Task: estimate the r2SCAN+rVV10 result for AgHg2BSe4 (space group I-4, tetragonal).
Answer: calculated density 7.30 g/cm3, E_hull (compound itself excluded from the hull) 49 meV/atom and cohesive energy E_c 2.87 eV atom⁻¹

Q: What does DFT (r2SCAN) give for Rh7Ir2 (space group P-3m1, trigonal)?
A: The width of the hyperbolic energy window is 0.00 eV, the chroma is 3, the CIELAB L* is 92, the a* value is -1, the CIE 1976 colour parameter b* is 3 and the plasma energy (minimum over polarisation directions) is 8.59 eV.